DFT results

CdZn3Se4 (P-43m) was studied in DD-r2SCANH with spin-orbit coupling, where its excess of the least direct gap over the band gap by DD-r2SCANH equals 0.00 eV.

TaS3 (C2/m) was studied in r2SCAN+rVV10, where its shear modulus equals 22 GPa and its Young's modulus equals 57 GPa. When TaS3 (orthorhombic, C2221) is measured, the Young's modulus is 350 GPa (298 K, along chain axis, vibrating reed).

Within DFT-HSE06, Li4WO5 (I4) is found to have a formation energy of -2.21 eV/atom.

Within DFT-r2SCAN, Pt5Be3 (P4/mmm) is found to have a magnetic moment of 0.00 μB/atom.

Within DFT-HSE06, wurtzite-kesterite Ag2ZnSiS4 is found to have a magnetic moment of 0.00 μB/atom.

Within DFT-r2SCAN, a Li4Ag4In(11-20) slab (P-3m1) is found to have a surface energy of 0.76 J/m2.

Cu on Cd's site in Cd4TeSe3 (Pmm2) was studied in r2SCAN+rVV10, against HSE06's band edges, where its defect's acceptor level, above the valence-band top equals 0.84 eV, its defect's deepest level, from the nearer band edge equals 0.44 eV, its peak of the defect's emission equals 0.29 eV and its defect's classical barrier to capture equals 0.15 eV.

LaP3O9 (C2221) was studied in DFT-HSE06, where its computed least direct gap equals 7.53 eV, its computed band gap with spin-orbit coupling equals 7.53 eV, its density equals 3.40 g/cm³ and its energy above competing phases equals -14 meV/atom. When LaP3O9 (amorphous) is measured, the density is 3.26 g/cm³ (melt-quenched glass).

YBO3 (Cmcm) was studied in DFT-r2SCAN, where its density equals 4.50 g/cm³, its energy above competing phases equals -82 meV/atom and its cohesive energy equals 7.14 eV/atom.

Within DFT-r2SCAN, Sc8PtIn23 (P4/mmm) is found to have a bulk modulus of 70 GPa.

Within r2SCAN, quasi-harmonic to first order, Zr5C3N2 (R-3m) is found to have a mean linear thermal expansion at 300 K by r2SCAN of 6.2 10⁻⁶/K, a mean linear thermal expansion from 300 to 1000 K by r2SCAN of 7.3 10⁻⁶/K, a mean Grüneisen parameter at 300 K by r2SCAN of 1.76 and a thermal pressure coefficient at 300 K by r2SCAN of 4.44 MPa/K.

CuCoS4 (P21/c) was studied in DFT-r2SCAN, where its volume equals 15.0 Å³/atom.

Within r2SCAN+rVV10, the (11-20) surface of CaAs (P-62m) is found to have a surface energy of 0.87 J/m2.

Within DFT-r2SCAN, GdNi2Zn3 (P6/mmm) (remark: the magnetic order is undecided) is found to have a magnetic moment of 1.28 μB/atom.

Within r2SCAN+rVV10, Hf2Zn (I4/mmm) is found to have an elongation of the equilibrium shape of 1, a flatness of the equilibrium shape of 1.06, a share of the equilibrium shape on its main form of face of 27.4 %, a mean surface energy of the equilibrium shape of 2.24 J/m², a formation energy of a 5 nm particle of 0.128 eV per atom and a sphericity of the equilibrium shape of 0.97.

Within DFT-HSE06, Cs2KBi2Br9 (P-3m1) is found to have a computed band gap of 3.11 eV.